Simulation summary

* Sc4ON3 (space group Cmmm), without spin polarization: r2SCAN calculated band gap 0.00 eV